Computed values

a-SiO2 (4.1 OH/nm²), etch step (*O)3Si(OH) + H2O(g) + NH3(g) → (*O)2Si(OH)2 + *OH + NH3(g) (H2O breaking the Si-O back bond, with NH3 as the proton's relay), at the Si atom initially coordinated to four O atoms at 1.59, 1.62, 1.64 and 1.65 Å, breaking the 1.62 Å bond, 1.45 nm² supercell
functional: rev-vdW-DF2//r2SCAN+rVV10
remark: not checked against measurements; one patch of a glass that a learned potential made; one site of one small amorphous model; the surface is metastable, as it has a lower form
co-adsorption energy of both molecules before reaction (negative if bound): -1.57 eV
reaction energy (from the separated reactants to the separated products): 0.18 eV
reaction energy (from the separated reactants to the separated products, at the best site found): -1.22 eV
reaction energy (from the separated reactants to the adsorbed products, before desorption): -0.63 eV